Calculated properties

## Li4Fe3Sb(PO4)4 (P1)
r²SCAN+U results
nearest-neighbour P–O distance: 1.51 Å
nearest-neighbour Fe–O distance: 1.95 Å
nearest-neighbour Li–O distance: 1.97 Å
nearest-neighbour Sb–O distance: 2.05 Å

## Cr3NiP2 (Pmc21)
r2SCAN meta-GGA results
nearest-neighbour Ni–P distance: 2.19 Å
nearest-neighbour Cr–P distance: 2.28 Å

## Rb2NaHgF6 (I4/mmm)
r2SCAN meta-GGA results
ab-plane effective electron mass: 2.3 mₑ
electron effective mass along [001]: 2.3 mₑ

## Tl3Mn2Br8 (C2/m)
r²SCAN+U+rVV10 results
thallium 6s density of states at the Fermi energy per eV per thallium atom: 0.20
thallium 6p density of states at the Fermi energy per eV per thallium atom: 0.021
manganese 3d density of states at the Fermi energy per eV per manganese atom: 0.33
bromine 4p density of states at the Fermi energy per eV per bromine atom: 0.39